Compound, Symmetry, Case, Method, Calculated band gap [eV]
TaMoAsP, Imm2, keeping the TaNbAsP lattice, rSCAN, 0.00